DFT results

Ga2AlP3 (P3m1) / MACE-MPA-0+D3(BJ) (machine-learned potential) / atomic volume 20.2 Å^3/atom
gallium selenide (C2/m) / r2SCAN+D3(BJ) (remark: without LO-TO splitting) / ω_max(Γ) 309 1/cm; vs measured: GaSe (ε, P-6m2): highest zone-centre phonon 308 cm⁻¹ (298 K, A1' mode, Raman)
MnFe2Pt (P3m1), using the MnFe2Co cell parameters / LDA (remark: doubtful) / average DOS within approximately ±0.2 eV of the Fermi level 0.990 states/eV per atom / ⟨vF⟩ 3.538 10⁵ m/s
BaSrZr2O6 (Amm2), [001] axis strained uniaxially by -1.2% / AM05 / hole effective mass (harmonic mean over directions) 1.245 m_e